DFT-PBEsol gives YSc3BiTe3 [Amm2] a formation energy of -1.11 eV/atom.

AM05 gives MnFe8Co3Ni4 [P4mm] (remark: doubtful: it includes the strain energy of another functional's geometry) a formation energy of 0.00 eV/atom.